Crystal; Symmetry; Functional; G-modulus [GPa]; Modulus of elasticity [GPa]
AgCuCdSnS4; I-4; r²SCAN; 20; 54
BaTa7O9; P4/mmm; r²SCAN; 148; 367
rock salt ScSb; Fm-3m; r2SCAN+rVV10; 42; 106
Heusler Cu2ZrAl; Fm-3m; r²SCAN; 55; 147
La2RhBr2; P-3m1; r2SCAN+D4; 11; 30
Hf2TiN2; R-3m; r²SCAN; 138; 341
ScHf2N3; P-3m1; r²SCAN; 183; 444
SrCu5P2; R-3m; r²SCAN; 19; 54